Computed values

Formula & Symmetry & Method & Magnetic moment [μB/atom] \\
\hline
Ba2VSbO6 & Fm-3m & r2SCAN-L & 0.2 \\